Computed values

Q: What does DFT-PBEsol give for Al2InP2Sb (I-4m2)?
A: The electron effective mass is 0.19 mₑ.

Task: estimate the DFT (LDA) result for Na6OTe2 (Fm-3m).
Answer: electron effective mass 0.14 mₑ

Task: estimate the DFT-r2SCAN result for CuCsC2 (P4/mmm).
Answer: electron effective mass 0.44 mₑ

Task: estimate the DFT-r2SCAN result for Zn4Cs2Rb2AsP3 (Cm) (remark: doubtful).
Answer: electron effective mass 0.40 mₑ

Task: estimate the vdW-DF2 result for MoLi2OF5 (Cm) (remark: doubtful).
Answer: electron effective mass 7.78 mₑ

Q: What does DFT-PBEsol give for K2PBr5 (I4mm)?
A: The electron effective mass is 0.55 mₑ.

Q: What does DFT-r2SCAN give for PbLi2GeCl6 (R3)?
A: The electron effective mass is 1.25 mₑ.

Q: What does PBEsol+D3 give for NaC2Se2 (C2/m) (remark: doubtful)?
A: The electron effective mass is 1.49 mₑ.

Q: What does DFT-r2SCAN give for ordered AlP0.2As0.8 (I-4m2) (remark: doubtful)?
A: The electron effective mass is 0.34 mₑ.

Q: What does LMBJ give for PtCaAs2O8 (C2/m) (remark: doubtful)?
A: The electron effective mass is 1.86 mₑ.

Q: What does DFT-HSE06 give for Pb4Br4ICl3 (Cm)?
A: The electron effective mass is 0.64 mₑ.

Q: What does r2SCAN+D3(BJ) give for AuSbS2 (Pm)?
A: The electron effective mass is 0.28 mₑ.

Q: What does SCAN+rVV10 give for Re2NiO8 (P-3m1) (remark: doubtful)?
A: The electron effective mass is 9.10 mₑ.

Task: estimate the DFT-r2SCAN result for Mg4Cd2SOTe4 (C2).
Answer: electron effective mass 0.20 mₑ

Task: estimate the r2SCAN+D3(BJ) result for Cd2HgS2Se (P1).
Answer: electron effective mass 0.21 mₑ

Q: What does DFT-r2SCAN give for Al2In5Sb7 (R3m)?
A: The electron effective mass is 0.03 mₑ.